Calculated properties

Q: What does MS1 give for Al₂As₄BGa in Pmm2?
A: The mean atomic volume is 20.6 A^3/atom.

Q: What does GGA-PBEsol give for GaIn₂Lu₂N₅ in R3̄m?
A: The mean atomic volume is 12.1 A^3/atom.

Task: estimate the r2SCAN+D3(BJ)-ATM result for PdMg5 in P-62m.
Answer: mean atomic volume 19.1 A^3/atom

Q: What does r²SCAN give for Cs2BaCd2O4 in C2/m?
A: The frequency of the lowest Γ-point optical mode (negative values denote imaginary frequencies) is 44.02 cm⁻¹.

Task: estimate the optB88-vdW result for Rh₂Ta in Cmmm.
Answer: mean atomic volume 15.2 A^3/atom

Task: estimate the GGA-PBEsol result for GaAl2B2N5 in Cm (+5.4% shear strain between [001] and [010]).
Answer: E(ε) − E(0) 14.05 meV atom⁻¹ and shear stress τ 9.539 GPa

Q: What does PBEsol+DMFT give for B2 TiCo in Pm-3m (+3% biaxial strain in the (110) plane)?
A: The maximum long-time d-shell magnetic moment in the paramagnetic phase is 0.513 μ_B, the largest instantaneous d-shell magnetic moment is 1.627 μ_B and the mass enhancement factor is 1.747.

Task: estimate the LMBJ result for LaO₄Sb in Cmmm.
Answer: calculated energy band gap 2.88 eV

Task: estimate the r2SCAN+D3(BJ) result for LaYGaAl in F-43m.
Answer: calculated energy band gap 0.00 eV

Task: estimate the PET-OMat-S (machine-learned potential) result for Ta3TiRh4 in I4/mmm.
Answer: mean atomic volume 15.7 A^3/atom

Q: What does GGA-PBEsol give for D019 Fe₃Ga in P6₃/mmc (-0.8% uniaxial strain along [0001])?
A: The unit cell dimension a is 5.102 Å, the lattice constant c is 4.079 Å, the D_calc is 8.570 g/cm3, the average nearest-neighbour interatomic distance is 2.472 Å, the shortest Fe–neighbor distance in the first coordination shell is 2.445 Å and the longest center-to-vertex distance in the Fe coordination polyhedron is 2.656 Å.

Task: estimate the r²SCAN result for C₄CaSe₄ in I4₁/amd (remark: doubtful).
Answer: conduction-band effective mass 0.64 m0

Q: What does r²SCAN give for Ag₂GaInSeTe₃ in P1 (at 6 GPa)?
A: The calculated energy band gap is 1.14 eV.

Q: What does GGA-PBEsol give for Cd3Zn2S3Se2 in R3m?
A: The E_f is -0.64 eV atom⁻¹.

Q: What does AM05 give for AgZnZr₂ in P4/mmm?
A: The E_f is -0.18 eV atom⁻¹.

Q: What does TASK give for Cd₆S₅Te in Cm?
A: The reciprocal of the direction-averaged inverse hole effective mass is 0.638 m0.